Computed values

compound, symmetry, case, method, result
MgCr₂S₄, Fd-3m, pressure: 5 GPa, DFT-PBE, Voigt–Reuss–Hill shear modulus 28.11 GPa; Young's modulus E in the Hill approximation 77.36 GPa; elastic stiffness coefficient c11 123.9 GPa; elastic stiffness coefficient c12 93.82 GPa; elastic stiffness coefficient c44 42.65 GPa; largest local magnetic moment (spin contribution) 2.886 μB
ordered GeS₀.₅Se₀.₅, R-3m, -, DFT-PBE, Voigt–Reuss–Hill shear modulus 46.71 GPa; Young's modulus E in the Hill approximation 111.7 GPa; elastic stiffness coefficient c11 119.5 GPa; elastic stiffness coefficient c12 25.19 GPa; elastic stiffness coefficient c13 38.75 GPa; elastic stiffness coefficient c33 104.8 GPa
ordered Mg₀.₂₅Hg₀.₇₅S, Pm, -, MACE-MPA-0 (machine-learned potential), Voigt–Reuss–Hill shear modulus 14.96 GPa; Young's modulus E in the Hill approximation 40.76 GPa
Ti₆CN₅, P2/m, -, GFN1-xTB (tight binding), Voigt–Reuss–Hill shear modulus 108.6 GPa; Young's modulus E in the Hill approximation 283.1 GPa